DFT results

rhombohedral cesium rubidium sodium arsenide (CsRb2Na3As2) (R-3m) by vdW-DF3-opt2 => computed E_g^dir 0.258 eV
tetragonal mercury iodide (HgI) (I4/mmm) by r2SCAN+D3(BJ) => computed E_g^dir 2.172 eV
15R-SiC (R3m), at 20 GPa by r2SCAN+D3(BJ)-ATM => computed E_g^dir 3.716 eV; vs lab value: SiC (3C, F-43m) at ambient pressure: smallest direct gap = 6.0 eV (298 K)
SnSi7 (Amm2), on the lattice of GeSi7 by HISS => computed E_g^dir 0.945 eV